Computed values

r2SCAN+rVV10 run on HfNbNiSi2 (C2/m) finished: DOS near E_F (about ±0.2 eV) = 0.475 states/eV per atom
r2SCAN run on (001) TiNbAu surface (P4/nmm), 9.2 Å film finished: DOS near E_F (about ±0.2 eV) = 1.158 states/eV per atom
HSE06 run on Sr₂Ag₄SbAs₃ (C222) finished: DOS near E_F (about ±0.4 eV) = 0.197 states/eV per atom
HSE06 run on Zn₃GaO₄ (I-42m), Al_Ga defect, 1 in 4 finished: substitution energy = -2.5 eV
LDA run on (100) strontium trisulfide surface (P-42₁m), 6.7 Å film finished: CBM depth below vacuum = 4.1 eV
PET-OMat-S (machine-learned potential) run on Rb2ScAgF6 (Fm-3m), neutral Ag-on-Rb antisite, 30-atom cell, from the pure elements (remark: doubtful: the cell's symmetry or starting geometry may have kept it from a lower structure) finished: E_form = 4.6 eV
DD-RSH-CAM run on chalcopyrite copper aluminum sulfide, Ti_Cu defect, 1 in 8 (remark: doubtful: the moment doesn't fit the electron count, so bands are partly filled on this k-mesh) finished: computed maximum bandgap in the neighbourhood of the Fermi energy = 2.555 eV, computed electronic gap between occupied and empty levels = 0.000 eV, net μ_spin per cell = 2 Bohr magnetons, largest local magnetic moment (spin contribution) = 1.571 Bohr magnetons [measured: undoped CuAlS2 (chalcopyrite, I-42d): band gap = 3.35 eV]
r2SCAN run on Mg₂PtS₄ (Imma) finished: atomic volume = 20 Å³/atom
r2SCAN run on GaSF (R3m), sheet, 2 layers (remark: doubtful) finished: CBM depth below vacuum = 3.3 eV
PBEsol run on TiRu₂Al (P4/mmm) finished: atomic volume = 14 Å³/atom
r2SCAN run on NiB₄ (R-3m) finished: DOS near E_F (about ±0.4 eV) = 0.164 states/eV per atom
PBEsol run on Sc₆Sn₂O (P-3m1) (remark: without LO-TO splitting) finished: highest Γ-point phonon frequency = 410 cm-1
HSEsol run on K2CdSbH (P21/m), (010) surface, 7.2 Å film finished: computed E_g = 1.8 eV
HSE12s run on tetraberyllium boride (P4/nmm), V_B⁰ defect, 40-atom cell finished: DOS near E_F (about ±0.4 eV) = 0.111 states/eV per atom
MACE-MPA-0 (machine-learned potential) run on Sr₂Pd₅AuGa₂ (P4mm) finished: compression modulus = 76 GPa
r2SCAN run on Zn2Mo3O8 (P63mc), W substituting for Mo, 1 in 6 (remark: doubtful: this method may have relaxed the cell to another structure than the given one) finished: DOS near E_F (about ±0.4 eV) = 0.057 states/eV per atom
HSE06 run on (010) zinc(II) selenide surface (Pmmn), 12.3 Å film finished: nearest-neighbor distance averaged over all atoms = 2.441 Å, separation of the film's two opposite outermost atomic planes = 10.36 Å, min. internuclear distance = 2.403 Å
HSE06 run on (110) CaNbRh₂ surface (P4/mmm), 8.9 Å film finished: computed E_g = 0.0 eV
r2SCAN run on HfZrRh2Cu2Zn2 (C222) finished: DOS near E_F (about ±0.4 eV) = 0.507 states/eV per atom, energy of mixing ΔE_mix (reference states: HfRhCuZn and ZrRhCuZn, both in space group I-4m2) = 0.402 meV per atom
PBEsol run on Pb₂SSe (I4₁/amd) finished: atomic volume = 27 Å³/atom
HSE06 run on Tl₂HgSiSe₄ (I-42m) finished: computed E_g = 1.5 eV
r2SCAN run on (11-20) La₂Cu₂GeSn surface (P-6m2), 8.8 Å film (remark: doubtful) finished: DOS near E_F (about ±0.2 eV) = 0.370 states/eV per atom
PBEsol run on Hg₂Zn₃Te₅ (Cm) finished: G_H = 19.44 GPa, Young's modulus (Voigt–Reuss–Hill average) = 51.19 GPa, isotropic Poisson ratio (VRH) = 0.316, longitudinal wave speed c_L in a polycrystal = 3.270 km s⁻¹, isotropic aggregate V_S = 1.695 km s⁻¹
HSE06 run on TiMo₅PtAl (Pmm2) finished: atomic volume = 15 Å³/atom
WC run on (110) Zr₃Ti₂Ag surface (P4/mmm), 10.8 Å film finished: E_vac − E_F = 3.3 eV
r2SCAN+D3(BJ) run on hafnium(IV) telluride (P6₃mc), Ta_Hf defect, 1 in 8 finished: a-axis lattice constant = 3.921 Å, lattice parameter c = 13.80 Å, ⟨d_NN⟩ (dopant site, 6-fold coordination) = 2.826 Å, volumetric strain based on volume per atom = -2.076 %
mBJ run on ZrTi₂Pt₃Si₃ (P3m1), Ga_Si defect (site 1 of 3), 1 in 12 finished: computed maximum bandgap in the neighbourhood of the Fermi energy = 1.126 eV, computed electronic gap between occupied and empty levels = 0.000 eV
MGGAC run on (100) CaMgAg₅ surface (I-4m2), 3.5 Å film finished: computed E_g = 0.0 eV
vdW-DF-cx run on RbNbAsO5Cl (P4/nmm), Zr substituting for Nb, 1 in 4 finished: net μ_spin per cell = 1 Bohr magnetons, largest local magnetic moment (spin contribution) = 0.476 Bohr magnetons
r2SCAN run on Hf₂V₃Fe (P6₃/mmc) finished: DOS near E_F (about ±0.4 eV) = 0.922 states/eV per atom
PBEsol run on Ta₄VC₅ (I4/mmm), P_C defect (next to 6 Ta), 1 in 25 (remark: doubtful: the cells may differ in a second way, such as a distortion that only some of them made, so their differences needn't come from the stated change) finished: DOS near E_F (about ±0.4 eV) = 0.411 states/eV per atom
rev-vdW-DF2 run on (11-20) CdZn₂Se₂Te surface (P3m1), 6.3 Å film finished: CBM depth below vacuum = 3.9 eV